First-principles data

PBE run on MnFeCoNi9 (space group P4mm) finished: volume = 11.2 Å³/atom
PBE+D3(BJ) run on InVTe3 (space group P3m1, No. 156), +2% (0001) biaxial strain finished: volume = 30.2 Å³/atom